With DFT-PBEsol, we obtain for the sodium niobium osmium oxide Na2NbOsO6 (R-3) a density of states within about 0.2 eV of the Fermi level of 0.411 states/eV per atom.